Simulation summary

TS1 of the acid hydrolysis, with H₃O⁺ in aqueous solution, of the Si-O bond linking Si(OSiH₃)F₂ and OSiH₃ in a SiO₂ cluster model, 1 further explicit water, etchant at 1 mol/L, associative path; at this point: Si-O forms / B3LYP-D4/C-PCM / Si–O distance to the leaving group: 1.605 Å / imaginary-mode frequency ν_i (magnitude): 117 cm⁻¹ / r(Si–O, forming): 2.262 Å / attack angle relative to the bond to the leaving group: 81 degrees